Simulation summary

r2SCAN+D3(BJ) run on InGa₃AsSb₃ (Amm2) (remark: doubtful: the gap is so narrow that the bands may be inverted) finished: m_h* (harmonic average over directions) = 0.061 m_e
SevenNet-0 (machine-learned potential) run on RuCo₆Ni (P4/mmm) finished: arithmetic mean of the Voigt and Reuss shear moduli = 51.89 GPa, isotropic Young's modulus in the Voigt–Reuss–Hill (VRH) scheme = 142.9 GPa, elastic stiffness constant C11 = 237.7 GPa, elastic stiffness constant C12 = 167.5 GPa, elastic stiffness constant C13 = 173.6 GPa, elastic stiffness constant C33 = 231.0 GPa
HSE06 run on Sr₂Cu₂MgO₂Se₂ (I4/mmm), at 8 GPa finished: calculated band-gap energy = 2.9 eV
SOGGA run on In₂SnGeSe₄ (P2/m) finished: calculated band-gap energy = 0.0 eV
PBEsol run on InNi₅ (P-62m) finished: mean atomic volume = 12 Å^3/atom
HSE06 run on RhCd₃Cu₄ (I4/mmm) finished: B_0 = 97 GPa
PBEsol run on ordered Sc₀.₇₅Ga₀.₂₅N (P-6m2) finished: mean atomic volume = 13 Å^3/atom
rVV10 run on Al₅NAs₂Bi₂ (R3m), lattice fixed to that of Al₅NAs₂Sb₂ finished: DOS near E_F (about ±0.2 eV) = 0.194 states/eV per atom
MACE-MPA-0 (machine-learned potential) run on IrNiPd₄ (Amm2), +1.5% isotropic strain within the (001) plane finished: mean atomic volume = 15 Å^3/atom
PBEsol run on Pt3Ni (P4/mmm), +1.6% uniaxial strain along [001], other dimensions held finished: DOS near E_F (about ±0.2 eV) = 1.486 states/eV per atom, average electron speed at the Fermi level = 3.249 10⁵ m/s, DOS spin polarization near E_F = -25.77 %, largest on-site spin moment = 0.835 Bohr magnetons, strain energy per atom = 3.207 meV/atom, uniaxial normal stress (compression negative) = 4.895 GPa
rVV10 run on C₂₂H₁₂S₄ (P-1), at 2 GPa (remark: doubtful: the cell isn't fully relaxed) finished: effective mass of electrons = 2.85 m_e
PBEsol+DMFT run on Ti3Pt3Ge2Si (Imm2), -1.6% biaxial strain in the (001) plane finished: largest local d moment surviving at long times in the paramagnet = 0.037 Bohr magnetons, largest instantaneous d-electron local moment = 1.575 Bohr magnetons